## SrAu2Te2 in P-3m1
r2SCAN+rVV10 results
nearest neighbours (Au–Te): 2.70 Å
nearest neighbours (Sr–Au): 3.36 Å

## Nb$_8$ZrHf$_3$ in R3m
r2SCAN results
log moment slope with log volume: 15.3
hydrostatic bulk modulus: 147 GPa

## SnYTe$_3$ in C2/m
r2SCAN+rVV10 results
permittivity at 633 nm (ε1): 18
permittivity at 633 nm (ε2): 13

## Sc2SnTe in I41/amd
r2SCAN+rVV10 results
volume: 25.3 Å³ per atom